First-principles data

crystal  space group  system  functional  result
monoclinic BaBiO<sub>3</sub> (001)  C2/m, #12  a half-occupied layer of Bi termination above 2 O  r2SCAN  average surface stress (f<sub>xx</sub> + f<sub>yy</sub>)/2 (positive in tension) 0.6 N/m
ZnS2  Pa-3  (100) surface, ending in S over Zn, from the bulk band edges  r2SCAN  CBM depth below vacuum 3.5 eV
M'-YTaO4  P2/c  (010) surface, ending in 2 O over Y  r2SCAN  surface formation energy 0.8 J/m2
ErMoO<sub>4</sub>F  P2<sub>1</sub>/c, #14  Co substitutional on Mo (Co<sub>Mo</sub>)  r²SCAN with HSE06 band edges  PL FWHM (300 K, hole capture, initial charge -2) 0.63 eV